Calculated properties

- amorphous SiO2 surface with an OH density of 4.1 nm⁻², HfI4 adsorbed on a full inhibitor layer of bis(dimethylamino)dimethylsilane (bound by SiMe2(NMe2)2 + H* → SiC4H12N* + C2H7N; 2.1 per nm²), 1.45 nm² supercell: transition-state theory on optB88-vdW//r2SCAN+rVV10 (remark: not checked against measurements; one patch of a glass that a learned potential made; the slab has a lower form; with estimated vibrations) Arrhenius activation energy of molecular desorption at 250 °C 0.59 eV, log10 of the molecular desorption rate constant in s⁻¹ at 150 °C 11.5, log10 of the molecular desorption rate constant in s⁻¹ at 250 °C 12.9
- amorphous TiO2 with 4.1 OH per nm², tetrakis(dimethylamido)titanium adsorbed, 1.46 nm² cell: transition-state theory on r2SCAN+rVV10 (remark: not checked against measurements; one patch of a glass that a learned potential made) Arrhenius activation energy of molecular desorption at 250 °C 1.77 eV, log10 of the desorption prefactor of the molecularly adsorbed species in s⁻¹ at 250 °C 24.3, log10 of the molecular desorption rate constant in s⁻¹ at 150 °C 3.2, log10 of the molecular desorption rate constant in s⁻¹ at 250 °C 7.3, log10 of the molecular desorption rate constant in s⁻¹ at 350 °C 10.0, log10 of the molecular desorption rate constant in s⁻¹ at 450 °C 11.9
- β-Si3N4(0001) with surface group densities of 6.0 nm⁻² (OH) and 6.0 nm⁻² (NH), acetylacetone (enol) adsorbed, 1.50 nm² supercell: transition-state theory on rev-vdW-DF2//r2SCAN+rVV10 (remark: not checked against measurements; the slab has a lower form) Arrhenius activation energy of molecular desorption at 250 °C 0.58 eV, log10 of the molecular desorption rate constant in s⁻¹ at 150 °C 10.2, log10 of the molecular desorption rate constant in s⁻¹ at 250 °C 11.6, log10 of the molecular desorption rate constant in s⁻¹ at 350 °C 12.4, log10 of the molecular desorption rate constant in s⁻¹ at 450 °C 13.0
- pristine W(110), (2,4-dimethylpentadienyl)(ethylcyclopentadienyl)ruthenium adsorbed, 1.13 nm² supercell: transition-state theory on r2SCAN+rVV10 (remark: crowded by its periodic images; the adsorbed molecule has a nearly broken bond) Arrhenius activation energy of molecular desorption at 250 °C 4.61 eV, log10 of the desorption prefactor of the molecularly adsorbed species in s⁻¹ at 250 °C 20.0, log10 of the molecular desorption rate constant in s⁻¹ at 150 °C -34.9, log10 of the molecular desorption rate constant in s⁻¹ at 250 °C -24.3, log10 of the molecular desorption rate constant in s⁻¹ at 350 °C -17.2, log10 of the molecular desorption rate constant in s⁻¹ at 450 °C -12.1
- amorphous HfO2 surface with an OH density of 6.7 nm⁻², (cyclopentadienyl)tris(dimethylamido)hafnium adsorbed on a full inhibitor layer of trimethoxy(propyl)silane (bound by Si(nPr)(OMe)3 + H* → SiC5H13O2* + CH4O; 2.5 per nm²), less one molecule per cell,, 1.19 nm² supercell: transition-state theory on optB88-vdW//r2SCAN+rVV10 (remark: not checked against measurements; one patch of a glass that a learned potential made; with estimated vibrations) Arrhenius activation energy of molecular desorption at 250 °C 1.22 eV, log10 of the molecular desorption rate constant in s⁻¹ at 150 °C 4.6, log10 of the molecular desorption rate constant in s⁻¹ at 250 °C 7.4, log10 of the molecular desorption rate constant in s⁻¹ at 350 °C 9.2
- amorphous Al2O3 surface with an OH density of 7.2 nm⁻², MoOCl4 adsorbed on a full inhibitor layer of ethanol (bound by EtOH + OH* → C2H5O* + H2O; 5.4 per nm²), less one molecule per cell,, 1.11 nm² supercell: transition-state theory on rev-vdW-DF2//r2SCAN+rVV10 (remark: not checked against measurements; one patch of a glass that a learned potential made; the slab has a lower form; with estimated vibrations) Arrhenius activation energy of molecular desorption at 400 °C 0.73 eV, log10 of the molecular desorption rate constant in s⁻¹ at 250 °C 10.4, log10 of the molecular desorption rate constant in s⁻¹ at 400 °C 12.0, log10 of the molecular desorption rate constant in s⁻¹ at 550 °C 13.0
- pristine Cu(111), HfCl4 adsorbed on a full inhibitor layer of ethanethiol (bound by EtSH → C2H5S* + ½ H2; 6.1 per nm²), less one molecule per cell,, 1.48 nm² supercell: transition-state theory on rev-vdW-DF2//r2SCAN+rVV10 (remark: not checked against measurements; the inhibitors move aside, over an unknown barrier; with estimated vibrations) Arrhenius activation energy of molecular desorption at 250 °C 0.78 eV, log10 of the molecular desorption rate constant in s⁻¹ at 150 °C 7.5, log10 of the molecular desorption rate constant in s⁻¹ at 250 °C 9.3, log10 of the molecular desorption rate constant in s⁻¹ at 350 °C 10.5
- TiN(111), with a full layer of NH in the places of the next N, HfCl4 adsorbed, 0.93 nm² cell: transition-state theory on r2SCAN+rVV10 (remark: not checked against measurements) Arrhenius activation energy of molecular desorption at 250 °C 1.47 eV, log10 of the desorption prefactor of the molecularly adsorbed species in s⁻¹ at 250 °C 17.7, log10 of the molecular desorption rate constant in s⁻¹ at 150 °C 0.2, log10 of the molecular desorption rate constant in s⁻¹ at 250 °C 3.6, log10 of the molecular desorption rate constant in s⁻¹ at 350 °C 5.9, log10 of the molecular desorption rate constant in s⁻¹ at 450 °C 7.5
- pristine Ru(0001), bis(ethylcyclopentadienyl)ruthenium adsorbed on a full inhibitor layer of benzotriazole (bound by benzotriazole → C6H5N3*; 1.9 per nm²), less one molecule per cell,, 1.57 nm² supercell: transition-state theory on r2SCAN+rVV10 (remark: not checked against measurements; with estimated vibrations) Arrhenius activation energy of molecular desorption at 250 °C 1.66 eV, log10 of the desorption prefactor of the molecularly adsorbed species in s⁻¹ at 250 °C 18.5, log10 of the molecular desorption rate constant in s⁻¹ at 150 °C -1.3, log10 of the molecular desorption rate constant in s⁻¹ at 250 °C 2.5, log10 of the molecular desorption rate constant in s⁻¹ at 350 °C 5.0